Computed values

| Crystal | Space group | Case | Theory | Result | measured |
|---|---|---|---|---|---|
| Na2Cu3(SeO3)4 | P-1 | - | r2SCAN+U | B0 20 GPa | - |
| 2H-WS2(0001) surface | P6_3/mmc, hexagonal | - | r2SCAN+D4 | surface energy σ 0.2 J/m2 | - |
| HfSiO4 | P6_422, hexagonal | - | PBE0 | static εr 4 | HfSiO4 (amorphous): static permittivity 11 |
| Ba3SnS | Pnma | temperature: 600, bands: hse06, carriers: holes, doping: 19 | strained cells' levels (r2SCAN, without spin-orbit coupling) | hole deformation potential 1.9 eV | - |
| SrNd2B15H2 | P4/mmm | - | r2SCAN | ΔHf -0.5 eV per atom | - |
| ZrBr2 | R-3m, rhombohedral | temperature: 600, bands: hse06, carriers: electrons, doping: 19 | perturbation theory (r2SCAN) | ε∞ (AMSET input) 9.6 | - |
| HgCs2SiTe4 | I-42m, tetragonal | - | DD-r2SCANH with spin-orbit coupling | calculated E_gap 1.7 eV | - |
| VLaO4 | I4_1/amd, tetragonal | temperature: 300 | Boltzmann equation in PET-MAD, on a structure that the potential relaxed and DFT didn't | average phonon thermal conductivity at 300 K from Boltzmann transport with an ML potential 7.18 W/m·K; MLIP-BTE lattice thermal conductivity κL in the best-conducting direction at 300 K 9.97 W/m·K; MLIP-BTE phonon thermal conductivity at 300 K, minimised over all directions 5.79 W/m·K; ratio of maximum to minimum directional lattice thermal conductivity at 300 K from the Boltzmann transport equation with a machine learning interatomic potential 1.72; mean lattice contribution to the thermal conductivity at 300 K with all elements monoisotopic (Boltzmann equation, machine-learnt potential) 7.19 W/m·K; MLIP-predicted mean relative line width of the phonon modes at 300 K from the Peierls-Boltzmann equation 2.07 % | - |